Simulation summary

gaseous CoI(CO)4 | ωB97M-V//PBE0-D3(BJ) | ground-state spin multiplicity, M = 2S + 1: 1
Al(CH3CH(CH2)CH3)Br2 adsorbed on Al-terminated Al3Ta(110) | optB88-vdW//rev-vdW-DF2 (remark: the same calculation in rev-vdW-DF2 missed its lab check on binding energies) | harmonic Gibbs free energy of adsorption at 10 Pa and 200 °C: -0.82 eV | harmonic Gibbs free energy of adsorption at 10 Pa and 300 °C: -0.53 eV | harmonic Gibbs free energy of adsorption at 10 Pa and 400 °C: -0.25 eV
amorphous TiO2 with 4.1 OH per nm², reaction Ru(EtCp)2 → Ru(EtCp)* + EtCp* (Ru(EtCp)2 = bis(ethylcyclopentadienyl)ruthenium), 1.46 nm² cell, gas at 10 Pa | transition-state theory on r²SCAN+rVV10 (remark: this method missed its lab check on sticking probabilities; a higher saddle may lie on the way; one patch of a glass that a learned potential made; the saddle covers only part of the step; the saddle may be that of another motion; with estimated vibrations) | log10 of the prefactor of the reaction from the adsorbed state in s⁻¹ at 250 °C: 12.0 | base-10 logarithm of the unimolecular rate constant from the adsorbed state in s⁻¹ at 250 °C: -17.4
a shorted capacitor of tetragonal (P4mm) PbTiO3 (001) between SrO-ended SrVO3(001) electrodes, 17 cation planes thick, ending in TiO2, cubic perovskite SrVO3 strained to fit the film, abrupt single-domain model, at the interface that the polarization points toward | r²SCAN+rVV10 (remark: not checked against measurements) | interlayer spacing between the last cation layer of the film and the first electrode layer: 1.91 Å | first-layer buckling of the electrode: 0.14 Å | Bader charge summed over the near half of the electrode, per interface area: 0.53 e/nm² | avg. Bader charge, outermost film O: -1.30 e | largest outward offset of the film's O from its terminal cation layer: -0.12 Å
YAu2Si2 (I4/mmm) | PBEsol + Boltzmann transport (remark: the same calculation in r2SCAN missed its lab check) | electrical resistivity due to phonon scattering at 373 K, current along a: 22.1 μΩ·cm | phonon-limited electrical resistivity along c at 373 K: 20.0 μΩ·cm | direction-averaged phonon-limited resistivity at 373 K: 21.4 μΩ·cm
the aqueous cleavage of the Si-N bond of Si(OH)3-N(SiH3)2 (a cluster model of silicon nitride) by HCl, 3 further explicit waters, etchant at 1 mol/L, its parts already together, an alternative to the lowest path found, associative path | ωB97M-V/SMD//B3LYP-D4 (remark: this method missed its lab check; ωB97M-V's Si-N barriers are far below those from measured etch rates) | free energy of activation ΔG_act (25 °C, max. rise from reactants or any prior minimum): 57.2 kJ mol⁻¹
dissociation of adsorbed SiHF into SiH* and F* on Si-terminated NiSi₂(111) | optB88-vdW//rev-vdW-DF2 (remark: the same calculation in rev-vdW-DF2 missed its lab check) | forward activation barrier from the adsorbed reactant: 0.70 eV
Ge–Ge scission by F⁻ in aqueous media (germanium modeled as the Ge(OH)₃–GeH₃ cluster), 3 further explicit waters, etchant at 1 mol/L, associative path | ωB97M-V/SMD//B3LYP-D4 (remark: this method missed its lab check) | electronic energy ΔE of the prereaction complex referenced to the free reactants: -53.6 kJ mol⁻¹ | relative electronic energy of TS1 (Ge–F bond forming, separated reactants = 0): -46.1 kJ mol⁻¹ | electronic energy ΔE of the first intermediate (an adduct) with the separated reactants as zero: -43.3 kJ mol⁻¹ | relative electronic energy of TS2 (Ge–Ge scission, separated reactants = 0): 51.2 kJ mol⁻¹ | INT2 electronic energy relative to infinitely separated reactants (bond broken, new substituent on the central atom): 45.4 kJ mol⁻¹ | relative electronic energy of TS3 (H transfer, separated reactants set to zero): 70.0 kJ mol⁻¹